Computed values

| Compound | Symmetry | System | Theory | Remark | Result |
|---|---|---|---|---|---|
| GeS2 | I-42d | neutral Ge vacancy, 24-atom cell, Ge-rich | r2SCAN meta-GGA | doubtful: it includes the strain energy of another functional's geometry | formation energy 3.69 eV |
| WS2 | - | neutral S vacancy in a sheet, 36-atom cell, S-rich | PET-OMat-S (machine-learned potential) | - | formation energy 3.00 eV |
| AuIrRb4C4 | P-3m1 | (11-20) surface plane, 5.5 Å thick | DFT (PBE) | - | mean distance to the nearest neighbour 2.111 Å; distance between the film's outermost nuclei 3.554 Å; shortest distance between two atoms 1.277 Å |
| ordered PtS0.5Se1.5 | P2/m | 2D sheet, 2 layers thick | r2SCAN meta-GGA | - | ionization potential 5.35 eV |